Simulation summary

formula  system  theory  remark  per-antisite average segregation energy relative to a bulk RuAl substitutional site (negative values favour segregation) [eV]
asymmetric Σ27 35.4° (1 -4 1)/(-11 -4 5) GB in CsCl-type RuAl with Al on Ru sites  minimum-energy configuration among those tested, 3.53 antisite atoms/nm²  DFT-PBEsol  not checked against measurements  -1.03